{"compound": "ferroelectric orthorhombic HfO2", "system": "nearest-neighbor Ti_Hf–H_i pair, charge 0, C1 symmetry, local vibrational mode: the 3rd highest of 3, a bend or wag of H across its bond to O", "method": "r²SCAN", "remark": "may lie within the host's longitudinal optical band", "proportion of the vibrational mode's kinetic energy localised on the hydrogen of the defect": 0.68, "mode kinetic energy fraction on O at 0.97 Å from the defect's H": 0.07}
{"compound": "gallium on the arsenic site near the Al2O3/GaAs(001) interface (As-terminated GaAs)", "system": "6.5 Å into the GaAs from interface 2, the lower As-terminated (001) face of GaAs against Al2O3, at a site bonded to 4 Ga", "method": "HSE", "remark": "one site in one model; this method missed its lab check", "defect transition level above the valence band of GaAs for charge -1 → -2, without lattice relaxation after the transition [eV]": 1.04, "structural relaxation energy after vertical charging, q = -1 to q = -2 [eV]": 0.24, "defect transition level above the valence band of GaAs for charge -2 → -1, without lattice relaxation after the transition [eV]": 0.57, "structural relaxation energy after vertical charging, q = -2 to q = -1 [eV]": 0.23, "1D configuration coordinate offset ΔQ, charge states -1/-2 [amu^½ Å]": 2.6}
{"compound": "clean Al(110) surface after addition of 13.3 Cl/nm²", "system": "recoil ejection of AlCl from the surface, kick along the outward normal to the group fragment of 1 Al and 1 Cl as a whole with ligands that it shared with its neighbours, which has 6 Al-Al and 1 Cl-Al bonds to the surface and whose Al lies 5.69 Å below the highest atom, 0.90 nm² cell at 0 K, one trajectory after a recoil of 6.039 eV", "method": "r²SCAN molecular dynamics", "remark": "may be off, as the trajectory didn't conserve energy well", "potential energy change at 1067.74 fs [eV]": 3.73, "potential energy change at 1098.91 fs [eV]": 3.75, "potential energy change at 1145.66 fs [eV]": 3.72}
{"compound": "wurtzite Al0.75Sc0.25N alloyed with Ca and Si at 4.17% and 4.17% of the cation sites, respectively", "system": "zero stress, one Al32Sc12Si2Ca2N48 special quasirandom structure (SQS)", "method": "HSE06 on r²SCAN+rVV10 geometries", "remark": "this method missed its lab check", "calculated bandgap (counting any defect levels) [eV]": 4.22}
{"compound": "Sb-site-doped GaSb (F-43m) with 2.7×10²⁰ Ge atoms per cm³ (1.56% of that sublattice)", "system": "periodic dopant array, charge state q = 0, cell fixed to the undoped r2SCAN+rVV10 lattice, no SOC", "method": "LAK on r²SCAN geometries", "remark": "not checked against measurements", "number of delocalised holes introduced per dopant": 1}
{"compound": "AlN", "space_group": "F-43m", "system": "brittle cleavage parallel to the (111) crystallographic plane, split across an interplanar gap of 1.89 Å, exposing aluminum on one face and nitrogen on the opposite face", "method": "r²SCAN", "remark": "on a k-mesh that may miss the band edges", "calculated Eg (rigid opening δ = 0.15 Å) [eV]": 3.58, "calculated Eg (rigid opening δ = 0.3 Å) [eV]": 3.04, "calculated Eg (rigid opening δ = 0.45 Å) [eV]": 2.51, "calculated Eg (rigid opening δ = 0.6 Å) [eV]": 2.01, "calculated Eg (rigid opening δ = 0.8 Å) [eV]": 1.44, "calculated Eg (rigid opening δ = 1.05 Å) [eV]": 0.91}
{"compound": "(0001)-oriented β-Si3N4 with surface concentrations of 6.0 × 10¹⁴ OH/cm² and 6.0 × 10¹⁴ NH/cm²", "system": "Si atom (bonded to 3 Cl and Si, and to O of the surface) of intact adsorbed Si2Cl6, coverage 0.67 × 10¹⁴ cm⁻²", "method": "PBEsol ΔSCF on r²SCAN+rVV10 geometries", "remark": "not checked against measurements; the surface is metastable, as it has a lower form; partly dissociated, with a bond stretched by over 18%; a bond of the surface opens", "Si 2p3/2 BE shift (reference: Si attached to Si and 3 Cl in Si2Cl6 vapor) [eV]": -1.01}
{"compound": "the intermediate in the aqueous cleavage of the Si-O bond of Si(OH)2-O in the ring Si(OH)2O(SiH2O)2 (a cluster model of strained SiO2) by H2PO4⁻", "system": "3 further explicit waters, etchant at 1 mol/L, associative path; at this point: adduct", "method": "B3LYP-D4/C-PCM", "distance between the central Si and the leaving O [Å]": 1.668}
{"compound": "surface-hydroxylated m-ZrO2(001) (7.5 OH_br/nm²)", "system": "N atom (in C9H17N2Zr; bonded to 2 C and Zr) of the adsorbed product of the step O-H* + ZrCp(NMe2)3 → O-Zr(C5H5)(NMe2)2* + HNMe2, coverage 0.93 × 10¹⁴ cm⁻²", "method": "HSE06 ΔSCF on r²SCAN+rVV10 geometries", "remark": "not checked against measurements; the product may have lower forms", "ΔEB(N 1s) referenced to the mean of 3 N atoms bonded to 2 C and Zr in gas-phase CpZr(NMe2)3 [eV]": -0.55}
{"compound": "SiH2CH3 adsorbed on Si-terminated TaSi2(10-12) precovered with 7.9 Br per nm²", "system": "surface cell area 1.53 nm²", "method": "rev-vdW-DF2", "remark": "the surface itself rearranges; the layer rearranges into a higher form than its reference, and a lower one may exist; the layer has a lower arrangement that the search missed; may include a further rebuilding of the surface", "q_ads (Bader) [e]": 0.20, "adsorption-induced work function change [eV]": -0.29, "maximum harmonic vibrational wavenumber of the adsorbate [cm⁻¹]": 3071}
{"compound": "near-interface Zn_Hf in an a-HfO2/a-InGaZnO4 stack", "system": "d = 5.5 Å from interface 2 into a-HfO2, local coordination 7 × O", "method": "r²SCAN", "remark": "one site in one model; a metastable level in HSE06; the same calculation in HSE06 missed its lab check", "-1/-2 CTL referenced to the VBM of amorphous InGaZnO4 [eV]": 0.69}
{"compound": "bare Ru(0001) surface", "system": "Cl atom (bonded to Ta, and to Ru of the surface; one of 2 alike) of intact adsorbed TaCl5, coverage 0.99 × 10¹⁴ cm⁻²", "method": "PBEsol ΔSCF on r²SCAN+rVV10 geometries", "remark": "not checked against measurements", "ΔEB(Cl 2p3/2) + Φ(adsorbate-free surface), relative to the average over 5 Cl bonded to Ta in gaseous TaCl5 [eV]": -1.71}